V_N defect in the interface region of SiO2 on GaN(1-100) (distance from interface 1 into GaN = 1.7 Å, 4 bonds to Ga) was studied in r²SCAN (remark: one site in one model; one charge is only metastable; the defect moves or rebonds away from this site; includes a wider rearrangement of the stack; the same calculation in HSE06 missed its lab check), where its trap energy ET − EV for the +1/-1 transition, with respect to the GaN valence band equals 2.86 eV.